First-principles data

| formula | symmetry | case | method | remark | E$_{surf}$ [J m-2] |
|---|---|---|---|---|---|
| monoclinic Ge1 O4 Zr1(010) surface | P2$_1$/c | 9.3 Å film | r2SCAN meta-GGA | - | 1.17 |
| orthorhombic As1 La2 Pd1(001) surface | Cmcm | 4.4 Å film | r2SCAN meta-GGA | - | 1.03 |
| hexagonal Cr2 W1(10$\bar{1}$0) surface | P6$_3$/mmc | 12.4 Å film | HISS | doubtful: it includes the strain energy of another functional's geometry | 3.61 |
| tetragonal As2 La1 Pd7(100) surface | I4/mmm | 8.3 Å film | GGA-PBEsol | - | 1.20 |
| tetragonal Rh8 Sn1(100) surface | I4/mmm | 8.1 Å film | PET-OMat-S (machine-learned potential) | - | 2.11 |
| orthorhombic Ag3 Se4 Te1(010) surface | Pmn2$_1$ | 14.5 Å film | r²SCAN+SOC | doubtful: it includes the strain energy of another functional's geometry | 0.10 |
| HfTi3Ga2 | Pmc21 | (010) surface, 8.3 Å film | r2SCAN meta-GGA | - | 2.21 |
| tetragonal Fe1 Pt4 Zn1(110) surface | P4/mmm | 5.8 Å film | HSE06 hybrid DFT | doubtful: it includes the strain energy of another functional's geometry | 1.94 |